Formula	Case	Functional	Remark	p-type SBH, E_F − E_VBM(oxide) [eV]
stack of monoclinic HfO2(010) between TiN(001) electrodes with 3.7 more O per nm²	at interface 1	DFT-HSE06	one small model of the interface; this method failed its lab check on electron barriers	3.72